Computed values

## Nb4SiBi2 (space group I4/mcm), (100) surface, 10.5 Å film
r²SCAN results
mean distance to the nearest neighbour: 2.656 Å
distance between the film's outermost nuclei: 9.260 Å
shortest distance between two atoms: 2.467 Å